Simulation summary

Q: What does r²SCAN give for Sr2VO4F (Pna21, #33)?
A: The magnetic moment is 0.00 μB/atom.